Calculated properties

PBE predicts that AlCdInO4 (R3m) has a theoretical band gap of 0.93 eV.
optB86b-vdW+U gives O6Se2Ti (P21/c) (+1.6% biaxial strain in the (001) plane, other dimensions held) a theoretical Eg (direct) of 2.841 eV.
MACE-MPA-0 (machine-learned potential) gives Mo2PtRh (P3m1) (remark: without LO-TO splitting) a top zone-centre optical mode of 198 cm-1.
MACE-MPA-0 (machine-learned potential) predicts that Al3PAs2 (P3m1) has a compression modulus of 88 GPa.
r2SCAN gives rhombohedral KNbO3 a compression modulus of 125 GPa. Experimentally, KNbO3 (perovskite, Amm2) has a bulk modulus of 138 GPa.
HSE06 predicts that ordered W0.75Mo0.25SeTe (Pmm2) (-1% uniaxial strain along [001]) has a theoretical band gap of 1.16 eV.
PBE predicts that Pb5Zn3S7Se (P3m1) has a volume per atom of 29.2 Å³ per atom.
PBEsol predicts that ordered SrZr0.5Ti0.5O3 (Pmm2) (remark: doubtful) has an electron effective mass of 1.04 m_e.
optB88-vdW gives C3PbSn2 (P3m1) a theoretical band gap of 0.00 eV.
LDA predicts that Fe5Ni3 (C222) has a DOS near EF (about ±0.2 eV) of 0.834 states/eV per atom, a spin polarisation in the vicinity of the Fermi level of -58.62 % and a largest single-site spin moment (m_max) of 2.671 Bohr magnetons.
PBE+D3(BJ) gives AsCdIZn (R3m) (remark: without LO-TO splitting) a top zone-centre optical mode of 257 cm-1.
EAM (force field) gives AgW3 (P2/m) (-3% uniaxial strain along [010]) an E_strained − E_unstrained of 14.57 meV/atom and a uniaxial normal stress (compression negative) of -9.100 GPa.